Formula	Space group	System	Method	Remark	Result
an intermediate of the gas-phase oxidative addition Ir(CH2CHCH2)(CO)2 + H2 → IrH2(CH2CHCH2)(CO)2	-	singlet, with both the old and the new bonds	ωB97X-D3(BJ)	-	d(H–H) of the breaking bond 0.84 Å; bond order (Mayer) of the cleaving H–H bond 0.71; r(Ir–H) for the shorter of the bonds formed in the reaction 1.85 Å; bond order from Mayer analysis of the shorter Ir–H bond formed on going from reactants to products 0.27; Ir–H distance for the longer bond formed in the reaction 1.87 Å; Ir-H Mayer index, longer of the reaction's new bonds 0.26
transition state of the gas-phase oxidative addition WCp2 + H2 → WH2Cp2	-	reaction path with spin multiplicity 1	ωB97X-D3(BJ)	spin-contaminated	length of the breaking H–H bond 0.77 Å; Mayer bond order for the hydrogen–hydrogen bond being cleaved 0.91; W-H distance (shorter forming bond) 2.69 Å; W-H Mayer bond order (shorter forming bond) 0.08; W-H distance (longer forming bond) 2.74 Å; W-H Mayer bond order (longer forming bond) 0.07
transition state of the gas-phase addition Mo((CH3)3CN)2(N(CH3)2)2 + H2 → MoH((CH3)3CNH)((CH3)3CN)(N(CH3)2)2	-	reaction path with spin multiplicity 1	ωB97X-D3(BJ)	-	length of the breaking H–H bond 1.11 Å; Mayer bond order for the hydrogen–hydrogen bond being cleaved 0.42; interatomic distance R(Mo-H) of the incipient bond 2.15 Å; Mayer bond order of the incipient Mo···H bond 0.47; interatomic distance R(H-N) of the incipient bond 1.26 Å; Mayer bond order of the incipient H···N bond 0.37
saddle point for the gas-phase SiHCl3 + (CH3)3CNH2 → SiCl3NHC(CH3)3 + H2 protonolysis reaction	-	reaction path with spin multiplicity 1	ωB97X-D3(BJ)	-	length of the forming H–H bond 1.05 Å; H-H Mayer bond order (forming bond) 0.44
Cu	Fm-3m	H-H pair (interstitial H), 108-site supercell	r²SCAN	-	H–H distance in the lowest-energy configuration found 4.38 Å
transition state of the gas-phase oxidative addition Ir(acac)(cod) + H2 → IrH2(acac)(cod)	-	singlet path; acac: acetylacetonate, cod: 1,5-cyclooctadiene	ωB97X-D3(BJ)	-	length of the breaking H–H bond 1.06 Å; Mayer bond order for the hydrogen–hydrogen bond being cleaved 0.45; Ir-H distance (shorter forming bond) 1.65 Å; Ir-H Mayer bond order (shorter forming bond) 0.52; Ir-H distance (longer forming bond) 1.70 Å; Ir-H Mayer bond order (longer forming bond) 0.50
TS(RhCl(CO) + H2 → RhH2Cl(CO), gas-phase oxidative addition)	-	along the triplet reaction path	ωB97X-D3(BJ)	-	length of the breaking H–H bond 2.79 Å; Mayer bond order for the hydrogen–hydrogen bond being cleaved 0.00; Rh-H distance (shorter forming bond) 1.51 Å; Rh-H Mayer bond order (shorter forming bond) 0.93; Rh-H distance (longer forming bond) 1.68 Å; Rh-H Mayer bond order (longer forming bond) 0.80
the transition state of the gas-phase oxidative addition Ru(cymene) + H2 → RuH2(cymene)	-	triplet path, step 2 of 2; cymene: p-cymene	ωB97X-D3(BJ)	-	d(H–H) of the breaking bond 1.28 Å; bond order (Mayer) of the cleaving H–H bond 0.24; r(Ru–H) for the bond made in the reaction 1.62 Å
bimolecular oxidative-addition reaction between IrH(PF3)3(g) and H2(g) producing IrH3(PF3)3(g)	-	-	ωB97X-D3(BJ)	-	length of the broken H–H bond at the product geometry 2.13 Å; Mayer bond order of the broken H–H bond in the product 0.04; r_Ir–H (new bond, product geometry) 1.62 Å; Mayer bond order (MBO) of the newly formed Ir–H bond in the product 0.77; charge on the iridium centre in the product by Hirshfeld partitioning -0.18 e
transition state of the gas-phase oxidative addition Mo(CH2CHCH2)Cp(CO) + H2 → MoH2(CH2CHCH2)Cp(CO)	-	elementary reaction 2 of 2 in the spin-singlet route	ωB97X-D3(BJ)	-	d(H–H) of the breaking bond 1.28 Å; bond order (Mayer) of the cleaving H–H bond 0.18; r(Mo–H) for the shorter of the bonds formed in the reaction 1.68 Å; bond order from Mayer analysis of the shorter Mo–H bond formed on going from reactants to products 0.66; Mo–H distance for the longer bond formed in the reaction 1.69 Å; Mo-H Mayer index, longer of the reaction's new bonds 0.65
gas-phase oxidative addition Ru(cod)(CO)2 + H2 → RuH2(cod)(CO)2	-	cod: 1,5-cyclooctadiene	ωB97X-D3(BJ)	-	length of the broken H–H bond at the product geometry 2.00 Å; Mayer bond order of the broken H–H bond in the product 0.00; Ru-H distance (shorter new bond in the product) 1.60 Å; Ru-H Mayer bond order (shorter new bond in the product) 0.87; Ru-H distance (longer new bond in the product) 1.62 Å; Ru-H Mayer bond order (longer new bond in the product) 0.77
reactant complex of the gas-phase reaction MoH2Cp2 + SiH3NHSiH3 → MoH(N(SiH3)2)Cp2 + H2	-	singlet; second reactant: a molecular model of an imide bridge; surface modeled: silicon nitride	ωB97X-D3(BJ)	-	hydrogen–hydrogen distance for the bond formed by the reaction 1.98 Å; bond order (Mayer) of the H-H bond created by the reaction 0.00
TS(IrCl3 + H2 → IrH2Cl3, gas-phase oxidative addition)	-	elementary reaction 2 of 2 in the spin-singlet route	ωB97X-D3(BJ)	-	d(H–H) of the breaking bond 1.32 Å; bond order (Mayer) of the cleaving H–H bond 0.18; r(Ir–H) for the shorter of the bonds formed in the reaction 1.55 Å; bond order from Mayer analysis of the shorter Ir–H bond formed on going from reactants to products 0.80; Ir–H distance for the longer bond formed in the reaction 1.58 Å; Ir-H Mayer index, longer of the reaction's new bonds 0.69
the transition state of the gas-phase silylation SiH3N(CH3)2 + SiH2Cl2 → CH3N(CH3)SiH2SiHCl2 + H2	-	singlet path	ωB97X-D3(BJ)	-	length of the forming H–H bond 1.02 Å; H-H Mayer bond order (forming bond) 0.39
transition state of the gas-phase oxidative addition Rh(hfac)(CO)2 + H2 → RhH2(hfac)(CO)2	-	singlet path; hfac: hexafluoroacetylacetonate	ωB97X-D3(BJ)	-	length of the breaking H–H bond 0.95 Å; Mayer bond order for the hydrogen–hydrogen bond being cleaved 0.52; Rh-H distance (shorter forming bond) 1.65 Å; Rh-H Mayer bond order (shorter forming bond) 0.53; Rh-H distance (longer forming bond) 1.68 Å; Rh-H Mayer bond order (longer forming bond) 0.47
the transition state of the gas-phase oxidative addition Rh(C2H4)Cp + H2 → RhH2(C2H4)Cp	-	singlet path, step 2 of 2	ωB97X-D3(BJ)	-	d(H–H) of the breaking bond 0.83 Å; bond order (Mayer) of the cleaving H–H bond 0.70; r(Rh–H) for the bond made in the reaction 1.73 Å